* LiBiV4O12 (P-1): PBEsol computed Eg^dir 1.509 eV
* ReO3-type tungstic oxide, -1% uniaxial strain along [110]: PBE computed Eg^dir 1.584 eV; vs expt.: unstrained WO3 (P21/c): smallest direct gap = 3.5 eV (direct optical gap, photoelectrochemical)
* Ni3Cu3Al2 (Pmm2): r²SCAN+rVV10 (remark: doubtful: it includes the strain energy of another functional's geometry) formation energy -0.3 eV per atom
* CaIn (Pm-3m), +2% uniaxial strain along [111], other dimensions held: r²SCAN nearest-neighbor distance averaged over all atoms 3.339 Å, minimum first-shell distance around In 3.339 Å, maximum first-shell In–neighbour separation r_max 3.398 Å
* Cu2CdGeO4 (P-3m1): PBEsol total magnetic moment per atom 0.1 μB per atom
* NbWCo6 (P-6m2): PBE (remark: doubtful) total magnetic moment per atom 0.3 μB per atom
* TiMoCN (P3m1), +0.5% uniaxial strain along [1-100]: PBE lattice parameter along the a axis 2.945 Å, unit-cell edge length c 11.04 Å, ρ_calc 6.820 g cm⁻³, nearest-neighbor distance averaged over all atoms 2.161 Å, minimum first-shell distance around Ti 2.127 Å, maximum first-shell Ti–neighbour separation r_max 2.237 Å
* B2 ZrRu: r²SCAN near-Fermi-level density of states (DOS, window half-width ≈ 0.2 eV) 0.258 states/eV per atom, average band velocity magnitude at EF 7.451 10⁵ m/s
* Fe5Co3Pt2 (P4/mmm): PBE (remark: doubtful: it includes the strain energy of another functional's geometry) formation energy 0.0 eV per atom
* silver(I) iodide (AgI) (Fm-3m): GW (G0W0 from PBE) computed Eg^dir 3.318 eV; vs expt.: AgI (wurtzite, P63mc): band gap = 2.8 eV (300 K)
* Au2BiSbS4 (Cc), +1.5% uniaxial strain along [001]: PBE (remark: doubtful: the cell may not be fully relaxed) hole effective mass (harmonic mean over directions) 0.687 m₀, E_strain 0.161 meV atom⁻¹, uniaxial stress σ (positive in tension) 0.048 GPa
* CuNiAl3 (P3m1): PBE lowest zone-center optical phonon frequency (negative if imaginary) 156.5 cm-1
* lithium hydroxide (LiOH) (R3m), -3% uniaxial strain along [0001]: PBE E_strain 2.104 meV atom⁻¹, uniaxial stress σ (positive in tension) -2.838 GPa
* Ta3Al5 (P4/mmm): PET-OMAD-S (machine-learned potential) (remark: without LO-TO splitting) highest-frequency Γ mode without LO–TO splitting 323 cm-1
* SnSi2O6 (C2): PBE0@PBE computed Eg^dir 6.034 eV
* GaAlAs2 (P3m1): PET-OMAD-S+D3(BJ) (machine-learned potential) mean atomic volume 22 Å³/atom
* HfVN2 (P4/mmm): PBE (remark: not the ground state) formation energy -1.3 eV per atom
* CuAu-ordered Ga2AsSb: PBEsol bulk modulus B0 59 GPa
* CdZnO2 (Cm): CHGNet 0.3.0 (machine-learned potential) mean atomic volume 15 Å³/atom
* YSc6InN8 (Pmm2): LDA (remark: doubtful: it includes the strain energy of another functional's geometry) formation energy -2.0 eV per atom
* tin diiodide (SnI2), nanosheet: PBE+D3 formation energy -0.7 eV per atom
* YGaN2 (P3m1), +1.2% biaxial strain in the (0001) plane: PBEsol εzz (z normal to the (0001) plane) -1.464 %
* RuCo2PdSi8 (Pmmm), at 12 GPa: r²SCAN computed Eg 0.0 eV
* NbTiSi4 (C2/m), +0.75% biaxial strain in the (001) plane: PBE near-Fermi-level density of states (DOS, window half-width ≈ 0.4 eV) 0.414 states/eV per atom